Computed values

According to PET-OMat-S (machine-learned potential), MgAu4Zn2Al (space group R-3m) has a formation enthalpy of -0.37 eV atom⁻¹.
At the DFT-r2SCAN level, YSc4N5 (space group I4/m) shows a formation enthalpy of -2.13 eV atom⁻¹.
At the SevenNet-l3i5 (machine-learned potential) level, TaMoSi (space group Pnma) shows a formation enthalpy of -0.53 eV atom⁻¹.
According to DFT-HSE06, Zr2NiIr3 (space group R-3m) (remark: doubtful: it includes the strain energy of another functional's geometry) has a formation enthalpy of -0.75 eV atom⁻¹.